First-principles data

We ran LDA on PbMgSSe (space group R3m) (+2.4% uniaxial deformation along [0001]) and found that its V/N is 22.6 Å3/atom.
When NiSrBr6 (space group R-3) is calculated with HSE06, the V/N is 29.9 Å3/atom.